At the r²SCAN level, MgCd2S3 (P3m1) (-1% biaxial strain in the (0001) plane) shows a lowest optical phonon frequency at Γ (imaginary shown as negative) of 27.50 cm^-1, a direction-averaged optical dielectric constant of 4.802 and a polarization-averaged long-wavelength refractive index of 2.191.

At the HSE level, Ga1 In1 P1 Sb1 (P3m1) shows a lowest optical phonon frequency at Γ (imaginary shown as negative) of 49.29 cm^-1.